Simulation summary

Formula & Symmetry & Functional & Remark & Result \\
\hline
AgKLuTe$_3$ & #11 & r2SCAN+rVV10 & - & mean Bader charge (K) 0.81 e; mean Bader charge (Ag) 0.06 e; mean Bader charge (Lu) 1.78 e; mean Bader charge (Te) -0.88 e \\
Cu$_4$In$_2$MnTi & #123 & DFT (r2SCAN) & - & electrons per atom (filled shells, Ti 3d) 3.0; band centre from the Fermi level (filled shells, Ti 3d) -1.82 eV; electrons per atom (filled shells, Mn 3d) 5.6; band centre from the Fermi level (filled shells, Mn 3d) -3.32 eV; electrons per atom (filled shells, Cu 3d) 9.7; band centre from the Fermi level (filled shells, Cu 3d) -3.53 eV \\
Cl$_4$HV & #15 & r2SCAN+U+rVV10 shifted to the HSE06 gap & - & refractive index at 589 nm (along b) 1.85; refractive index at 589 nm (at 18° from c) 1.85; refractive index at 589 nm (at 15° from a) 1.95 \\
Ag$_2$F$_8$InSr & #2 & r2SCAN with spin–orbit coupling & - & spin magnetisation 0.07 T \\
C$_2$Na$_2$Pt & #164 & DFT (r2SCAN) & - & bulk modulus 56 GPa \\
CsNdMgTe3 & Cmcm & hybrid DFT (HSE06) & 4f levels left out & calculated band gap 2.3 eV \\
Sr2BiVO6 & Cmc21 & r2SCAN shifted to the HSE06 gap & - & refractive index at long wavelengths 1.96; electronic permittivity 3.86; refractive index at 589 nm 2.02; birefringence at long wavelengths 0.106; birefringence at 589 nm 0.119; Abbe number 26 \\
Br$_8$NaRb$_4$Tl$_3$ & #166 & r2SCAN+rVV10 & - & mean Bader charge (Rb) 0.83 e; mean Bader charge (Na) 0.89 e; mean Bader charge (Tl) 0.66 e; mean Bader charge (Br) -0.78 e \\
Fe$_4$Hf$_3$Sc & #166 & DFT (r2SCAN) & - & permittivity at 633 nm (ε1) 6.7; permittivity at 633 nm (ε2) 28 \\
B$_2$Co$_3$Dy & #191 & DFT (r2SCAN) & - & quadrupole coupling size (B) 0.216 MHz; highest NQR line (B) 0.108 MHz \\
Sn$_3$Ti$_2$ & #64 & DFT (r2SCAN) & - & unscreened plasma energy of free electrons 2.22 eV; least unscreened plasma energy over polarisations 1.70 eV; lowest plasmon 15.93 eV; sunlight absorbed by an opaque piece 43 %; daylight through a 10 nm film 21 %; width of hyperbolic range 0.00 eV \\
AlAuIn & #129 & DFT (r2SCAN) & - & mean Bader basin volume (Au) 32.2 Å³; mean Bader basin volume (In) 21.3 Å³; mean Bader basin volume (Al) 8.3 Å³ \\
Ba3Si2As4 & C2/c & hybrid DFT (HSE06) & - & calculated least direct gap 0.83 eV; calculated band gap with spin-orbit coupling 0.67 eV \\
SrFe(SeO4)2 & P-1 & r2SCAN+U & - & bulk modulus 59 GPa \\
ordered Hg$_{0.5}$Cd$_{0.5}$I$_2$ & #115 & r2SCAN shifted to the HSE06 gap with spin–orbit coupling & - & calculated onset above band gap 0.10 eV; onset of direct absorption at 10 per μm 3.12 eV; direct absorption at 589 nm 0.00 per μm; efficiency of an ideal solar cell 0.5 μm thick by direct absorption 16.2 % \\
Cl$_2$SiY$_2$ & #166 & r2SCAN+rVV10 & - & energy above hull 0.0 meV/atom; cohesive energy 5.09 eV/atom; density 3.52 g/cm³ \\